P substituting for Al at the Σ3 (112)[1-10] symmetric tilt grain boundary in L12 Al3Sc, 1.22 solute atoms/nm²; DFT (r2SCAN); shortest P–Sc interatomic distance: 2.62 angstrom; shortest P–Al interatomic distance: 2.72 angstrom; P solute Bader net charge: -1.94 e; expansion normal to the boundary relative to the clean boundary: -0.04 angstrom